Calculated properties

When ordered In0.25Ga0.75As (space group P3m1) is calculated with PET-OMAD-S+D3(BJ) (machine-learned potential) (remark: doubtful: the cell and its end members may not have kept one structure), the enthalpy of mixing ΔH_mix from the P63mc end members InAs and GaAs is 21.05 meV/atom.